Calculated properties

At the DFT-PBE level, a (001)-oriented rocksalt cadmium sulfide surface (film thickness 8.1 Å) (remark: doubtful: it includes the strain energy of another functional's geometry) shows an E_surf of 0.24 J/m2.
According to DFT-PBE, a (0001)-oriented InCu3O2 surface (space group R-3m) (film thickness 6.5 Å) has a mean nearest-neighbour distance of 1.945 angstrom, a film thickness t from the outermost nuclear positions of 4.113 angstrom and a smallest interatomic separation of 1.853 angstrom.